Calculated properties

We ran PET-OMAD-S (machine-learned potential) on MgAg2SnS4 (space group P-42m) and found that its formation energy is -0.54 eV atom⁻¹.
When CsTlTcFCl5 (space group P4mm) is calculated with r2SCAN, the formation energy is -1.46 eV atom⁻¹.
We ran LDA on C26H16Te2 (space group P21/c) (remark: doubtful: it includes the strain energy of another functional's geometry) and found that its formation energy is 0.09 eV atom⁻¹.
When B2ClBr5 (space group Pm) is calculated with r2SCAN+D3(BJ), the formation energy is -0.84 eV atom⁻¹.
When BaPbIrGe2 (space group I4mm) is calculated with r2SCAN+rVV10, the formation energy is -0.48 eV atom⁻¹.
When Mg2Ge2S3Se (space group C2/m) is calculated with PBEsol, the formation energy is -0.83 eV atom⁻¹.
When Zr4Ti2VBi (space group Amm2) is calculated with r2SCAN+SOC, the formation energy is 0.01 eV atom⁻¹.
When Sn4Zn4Te3Se5 (space group Cmm2) is calculated with PET-OMat-S (machine-learned potential) (remark: doubtful: it includes the strain energy of another functional's geometry), the formation energy is -0.38 eV atom⁻¹.